[r²SCAN] Sr2Pt8SbP11 in P1: mixing enthalpy with respect to C2/c SrPt4Sb6 and C2/c SrPt4P6 = 41.35 meV/atom